Calculated properties

We ran r2SCANh on BaTiOF4 (space group C2) and found that its net spin moment is 0.00 μB per atom.
We ran r2SCAN+U on cupromolybdite (Cu3Mo2O9) and found that its net spin moment is 0.00 μB per atom.
We ran r2SCAN meta-GGA on NaCl-type baria and found that its net spin moment is 0.00 μB per atom.
When Li4RhH5 (space group I4/m) is calculated with r2SCAN meta-GGA, the net spin moment is 0.00 μB per atom.
We ran r2SCAN meta-GGA on Mo2B (space group Fddd) and found that its net spin moment is 0.00 μB per atom.
When TaBi7H2 (space group P-3) is calculated with r2SCAN meta-GGA, the net spin moment is 0.00 μB per atom.
When V3ZnC2 (space group P63/mmc) is calculated with r2SCAN meta-GGA (remark: the magnetic order is undecided), the net spin moment is 0.00 μB per atom.
When Ca2AuBi (space group Fm-3m) is calculated with r2SCAN+rVV10, the net spin moment is 0.00 μB per atom.
When NaCaPbInSe4 (space group C2/c) is calculated with r2SCAN meta-GGA, the net spin moment is 0.00 μB per atom.
When In3W5O15 (space group P4/mbm) is calculated with r2SCAN meta-GGA, the net spin moment is 0.00 μB per atom.
When Nd3Dy3Pb2C2 (space group R-3m) is calculated with r2SCAN meta-GGA (remark: 4f moments left out), the net spin moment is 0.00 μB per atom.
When Ag5Mn4Ga5CrTe15 (space group Cm) is calculated with HSE06 hybrid DFT, the net spin moment is 0.13 μB per atom.
We ran HSE06 hybrid DFT on chalcopyrite copper aluminum selenide and found that its net spin moment is 0.00 μB per atom.
We ran r2SCAN meta-GGA on CoRuSi2 (space group P4/mmm) (remark: the magnetic order is undecided) and found that its net spin moment is 0.25 μB per atom.
We ran r2SCANh on Zn2AlO2N (space group Cmc21) and found that its net spin moment is 0.00 μB per atom.
When Li2ThWN4 (space group Pc) is calculated with r2SCAN meta-GGA, the net spin moment is 0.00 μB per atom.
When RuIr4Te6Se4 (space group C2/m) is calculated with r2SCAN+rVV10, the net spin moment is 0.00 μB per atom.
When LaO2 (space group I4/mmm) is calculated with r2SCAN meta-GGA, the net spin moment is 0.33 μB per atom.
When Cu2SiTe3 (space group P42/mnm) is calculated with HSE06 hybrid DFT, the net spin moment is 0.00 μB per atom.
We ran r2SCAN meta-GGA on cubic titanium diphosphate (space group Pa-3) and found that its net spin moment is 0.00 μB per atom.
We ran r2SCAN+rVV10 on Cu2CdSiSeS3 (space group Cm) and found that its net spin moment is 0.00 μB per atom.
When Mg4GeP4 (space group P-43m) is calculated with r2SCAN meta-GGA, the net spin moment is 0.00 μB per atom.
When Y3S4 (space group Pm-3m) is calculated with r2SCAN meta-GGA, the net spin moment is 0.00 μB per atom.
We ran r2SCAN+rVV10 on Pd2P3S (space group C2/c) and found that its net spin moment is 0.00 μB per atom.